We ran r2SCAN on the (012) surface plane of monoclinic Y₄Mg₃Si₂ (yttrium magnesium silicide) in P2/m and found that its specific surface energy is 1.0 J m⁻². When the (101̄1) surface plane of hexagonal RuAl₂ intermetallic in P6₂22 is calculated with r2SCAN, the specific surface energy is 2.3 J m⁻².